CH3* on Ir(211) at a CH3 precoverage of 8.2 nm⁻², slab cell with a surface area of 1.09 nm²
functional: rev-vdW-DF2
shortest bond from adsorbate C to surface Ir: 2.08 Å
longest C-H bond length within the adsorbate: 1.10 Å